Cs2Li2CeSe4 (C2/m)
functional: HSE06 hybrid DFT
computed band gap Eg: 1.69 eV

Ti4TaNb (P-1)
functional: r2SCAN meta-GGA
Nb quadrupolar coupling constant CQ (absolute value): 52.3 MHz
highest Nb NQR frequency: 8.51 MHz

TaCu2Zn3 (#123)
functional: r2SCAN meta-GGA
Re(ε) at 633 nm: -3.2
imaginary dielectric function ε2(633 nm): 14

YbFeF6 (#148)
functional: r²SCAN+U
μ0M: 0.38 T

VO2F (vanadium dioxyfluoride) (#1)
functional: r2SCAN meta-GGA
effective electron mass m*e (∥ [1−10]): 0.92 m₀

PbTiF5 (#15)
functional: r²SCAN+U
distance between the nearest titanium and fluorine atoms: 1.90 angstrom
distance between the nearest lead and fluorine atoms: 2.41 angstrom

Ba3Sr4Mg (P4/mmm)
functional: r2SCAN meta-GGA
enthalpy of formation: -0.01 eV/atom

LiAl5Se8 (#111)
functional: HSE06 hybrid DFT
computed band gap Eg: 2.72 eV

Ge2WF8 (#2)
functional: r²SCAN+U+rVV10
W-site μ_spin magnitude (incl. SOC): 0.87 Bohr magnetons

Ca9Sn3O2 (#164)
functional: r2SCAN meta-GGA
distance between the nearest calcium and oxygen atoms: 2.39 angstrom
distance between the nearest calcium and tin atoms: 3.44 angstrom

BaRh3As2 (#12)
functional: r2SCAN meta-GGA
abs. cross section per particle volume (small sphere in water, 400–700 nm): 19 μm²/μm³
abs. cross section per particle volume (small sphere in water, 700–1350 nm): 5.4 μm²/μm³

Y4CoPd3 (#123)
functional: r2SCAN meta-GGA
mean Y Bader volume: 15.6 Å3
mean Co Bader volume: 24.1 Å3
mean Pd Bader volume: 27.1 Å3

Li2UMo2O10 (#2)
functional: r2SCAN meta-GGA
modulus of elasticity in shear: 16.1 GPa
Young's modulus: 39.2 GPa
Poisson ratio: 0.22
density: 4.40 g/cc
bulk modulus: 20.2 GPa
universal anisotropy: 1.4

Sc2SiSe (#123)
functional: r2SCAN meta-GGA
C11: 137 GPa
C12: 84.7 GPa
C13: 30.0 GPa
C33: 207 GPa
C44: 42.6 GPa
C66: 78.9 GPa

KSnVO5 (#15)
functional: r2SCAN meta-GGA
volume per atom: 14.2 Å³ per atom

Au8Al2Sn (C2/m)
functional: r2SCAN meta-GGA
unscreened Drude plasma energy: 6.04 eV
lowest bare plasma energy over all polarisations: 5.95 eV
localised surface plasmon Q factor (−ε1/ε2) for 633 nm light: 0.85
solar-weighted absorptance of an optically thick sample: 24 %
visible light transmittance of a 10 nm film: 20 %
width of the hyperbolic region: 0.00 eV

In2HfBr6 (#148)
functional: r²SCAN+rVV10 shifted to the HSE06 gap
RI (long-wavelength limit): 2.20
ε_inf: 4.85
n at 589 nm: 2.32
zero-frequency electronic birefringence Δn(0): 0.064
birefringence at a wavelength of 589 nm: 0.085
reciprocal dispersive power: 13

SrSnVO5 (#15)
functional: r²SCAN+U
Vzz(Sr): 11.9 ×10²¹ V/m²
asymmetry parameter of the electric field gradient at Sr: 0.27
Sr quadrupolar coupling constant CQ (absolute value): 87.6 MHz
highest Sr NQR frequency: 14.5 MHz
Vzz(Sn): -16.1 ×10²¹ V/m²
asymmetry parameter of the electric field gradient at Sn: 0.24

Ta4NiGa (#124)
functional: r2SCAN meta-GGA
NN Ga–Ga separation: 2.47 angstrom
NN Ni–Ni separation: 2.47 angstrom
distance between the nearest tantalum and nickel atoms: 2.60 angstrom

CaCu2 (#191)
functional: r2SCAN meta-GGA
Vzz(Ca): -1.28 ×10²¹ V/m²
asymmetry parameter of the electric field gradient at Ca: 0.00
Ca quadrupolar coupling constant CQ (absolute value): 1.26 MHz
highest Ca NQR frequency: 0.271 MHz
Vzz(Cu): 3.83 ×10²¹ V/m²
asymmetry parameter of the electric field gradient at Cu: 0.00

Ba3Pt2Ga9 (#71)
functional: r2SCAN meta-GGA
unscreened Drude plasma energy: 3.35 eV
lowest bare plasma energy over all polarisations: 3.13 eV
lowest-energy plasmon: 11.89 eV
localised surface plasmon Q factor (−ε1/ε2) for 633 nm light: 0.09
solar-weighted absorptance of an optically thick sample: 42 %
visible light transmittance of a 10 nm film: 22 %

Ca2Rh5B2Sb (#127)
functional: r2SCAN meta-GGA
compression modulus: 158 GPa

Ti3Zn2N (#213)
functional: r2SCAN meta-GGA
C11: 282 GPa
C12: 92.3 GPa
C44: 115 GPa

Ta3AsP6O24 (#146)
functional: r2SCAN meta-GGA
ΔE_hull: 0.0 meV per atom
crystal binding energy relative to isolated atoms: 5.91 eV/atom
density: 4.08 g/cc
SOC-corrected formation energy: -2.516 eV/atom

Au3GeSb (C2/m)
functional: r2SCAN meta-GGA
Sb 5s PDOS per atom integrated over occupied states: 1.8
band center ε_5s − EF of occupied Sb states: -9.45 eV
Sb 5p PDOS per atom integrated over occupied states: 3.4
band center ε_5p − EF of occupied Sb states: -3.58 eV

PrCu2In (Fm-3m)
functional: r2SCAN meta-GGA
In 5p PDOS per atom integrated over occupied states: 2.5
band center ε_5p − EF of occupied In states: -2.17 eV

YHfAl4 (#216)
functional: r2SCAN meta-GGA
abs. cross section per particle volume (small sphere in water, 400–700 nm): 11 μm²/μm³
abs. cross section per particle volume (small sphere in water, 700–1350 nm): 3.0 μm²/μm³

YMnInSe3 (#63)
functional: HSE06 hybrid DFT
computed Eg (direct): 2.06 eV

PdSnS3 (#12)
functional: r²SCAN+rVV10
volume per atom: 23.3 Å³ per atom

Mg3Ru2PdSn3 (#189)
functional: r2SCAN meta-GGA
Ru 4d PDOS per atom integrated over occupied states: 7.8
band center ε_4d − EF of occupied Ru states: -1.89 eV
Pd 4d PDOS per atom integrated over occupied states: 9.6
band center ε_4d − EF of occupied Pd states: -3.61 eV
Sn 5s PDOS per atom integrated over occupied states: 1.5
band center ε_5s − EF of occupied Sn states: -7.89 eV

Na4Sc3US8 (#166)
functional: HSE06 hybrid DFT
computed band gap Eg: 0.35 eV

Pt3Cu2Ag (P-3m1)
functional: r2SCAN meta-GGA
N_5d(EF) of Pt in states/(eV·Pt atom): 0.52
N_3d(EF) of Cu in states/(eV·Cu atom): 0.13
N_4d(EF) of Ag in states/(eV·Ag atom): 0.034